Simulation summary

r2SCAN predicts that LiPN$_2$ (space group Pna2$_1$, no. 33) has a shear modulus μ of 113 GPa and an elastic modulus (E) of 268 GPa.

r2SCAN predicts that Sr$_4$Ca$_4$Ti$_3$Ge$_5$O$_{24}$ (101) (space group P1, no. 1) has a surface energy of 1.3 J m⁻².

HSE06 gives ZrF4 (space group P21/c) a theoretical direct band gap of 7.88 eV and a theoretical band gap including spin-orbit coupling of 7.83 eV.

r²SCAN+U+rVV10 gives FeNbO2F4 (space group P1) a highest magnetic moment on any atom of 4.01 μ_B, a spontaneous magnetization of 0.00 T and an E(lowest non-FM order) − E(FM) of -11 meV per magnetic atom.